First-principles data

| crystal | space group | system | theory | remark | result |
|---|---|---|---|---|---|
| CaNi2Si | Cmcm | - | r2SCAN, for the best-conducting or the mean polarisation | above a zero of ε1 at 5.02 eV that is too damped to count | energy of the lowest plasmon for the best-conducting or the mean polarisation 15.09 eV |
| gallium aluminum fluoride GaAlF4 | #11 | - | r2SCAN+D4 | - | density 3.58 g/cm³; energy above competing phases 116 meV/atom |
| potassium gold antimonide K3Au3Sb2 | #166 | - | an independent-particle absorption spectrum (r2SCAN, shifted to HSE06's gap) | by direct transitions alone, 0.09 eV above the indirect gap | photon energy at which absorption reaches 1 per μm 1.56 eV |
| potassium tin phosphide KSnP | #186 | - | r2SCAN+rVV10 | - | energy of formation -0.47 eV/atom |
| aluminum niobium oxide AlNbO4 | #60 | - | r2SCAN+rVV10 | - | density 5.10 g/cm³; energy above competing phases -17 meV/atom; cohesive energy 6.78 eV/atom |
| KSnBr3 | R3c | - | r2SCAN+rVV10 | - | net moment 0.00 μB/atom |
| LaFe4Sb12 | Im-3 | - | DFT (r2SCAN) | - | volume 22.7 Å³/atom |
| LiB2C2 | #164 | - | r2SCAN+rVV10 | - | spin polarisation of the current, negative for the minority spin 0.0 %; root-mean-square Fermi velocity 7.23 10⁵ m/s; lowest plasma frequency of any direction 5.49 eV; resistivity times mean free path 9.6 10⁻¹⁶ Ω m²; resistivity times mean free path, along the best axis 8.4 10⁻¹⁶ Ω m²; resistivity times mean free path, along the worst axis 13.7 10⁻¹⁶ Ω m² |
| Na3Li3Cr2F12 | Ia-3d | - | a learned potential, quasi-harmonic to first order, on a structure that the potential relaxed and DFT didn't | - | mean linear thermal expansion at 300 K by a learned potential 26.8 10⁻⁶/K; mean Grüneisen parameter at 300 K by a learned potential 1.27; thermal pressure coefficient at 300 K by a learned potential 3.70 MPa/K; thermal expansion along a at 300 K by a learned potential 26.8 10⁻⁶/K; thermal expansion along b at 300 K by a learned potential 26.8 10⁻⁶/K; thermal expansion along c at 300 K by a learned potential 26.8 10⁻⁶/K |
| scandium aluminum boride Sc2AlB6 | #191 | - | PBEsol, Reuss's bound at 300 K | - | Reuss bulk modulus at 300 K by PBEsol 189.4 GPa |
| CsSiPTe | #2 | - | r2SCAN+rVV10 | - | density 3.84 g/cm³; cohesive energy 3.48 eV/atom |
| calcium gallium silicide CaGaSi | #187 | wavelength: 480, thickness: 10 | DFT (r2SCAN) | - | yellowness b* -16; chroma C* 17; share of sunlight that a flat surface absorbs 54 %; transmittance of daylight through a film 10 nm thick 43 %; width of the hyperbolic range of photon energy 0.13 eV; contrast of the reflectance between polarisations at 480 nm 14 points |